compound & system & functional & remark & energy of the parent bulk crystal relative to the bulk monoclinic (P21/c) phase [meV per cation] \\
\hline
cubic-derived (Fm-3m) HfO2 (111) film with 5 layers of metal ions and vacuum on both sides & 2 O replaced by 2 F apiece on each surface per 44 Å² cell & r²SCAN+rVV10 & not checked against measurements & 203.1 \\